Calculations on Mg2ZnO3 (I4/mmm, No. 139) (at 4 GPa) with PET-MAD-S 1.6 (machine-learned potential) yield a mean lattice thermal conductivity at 300 K of 22.52 W/(m K), a lattice thermal conductivity across the c axis at 300 K of 24.78 W/(m K) and a mean lattice thermal conductivity at 300 K with a single isotope of each element of 23.55 W/(m K).
With DFT-LDA, we obtain for Li2TlI3 (P-4m2, No. 115) a mean electron effective mass of 0.41 electron masses.
Calculations on BeZn2Se3 (P3m1, No. 156) with hybrid DFT (HSE06) yield a calculated band gap of 3.04 eV.
With hybrid DFT (HSE06), we obtain for Ti2TaNi (P4/mmm) a volume of 15.5 Å³ per atom.